TlAt (Fm-3m)
functional: PET-MAD-S 1.6 (machine-learned potential)
mean atomic volume: 46.8 Å^3/atom

Tl2GeF6 (110) (Fm-3m), 6.0 Å thin film
functional: WC
remark: doubtful: it includes the strain energy of another functional's geometry
specific surface energy: 0.13 J/m²